Ca2MnIr4Ge3 (space group P-4m2, #115) by r2SCAN => nearest neighbours (Ir–Ge) 2.45 Å, nearest neighbours (Mn–Ir) 2.50 Å, nearest neighbours (Ca–Ge) 3.19 Å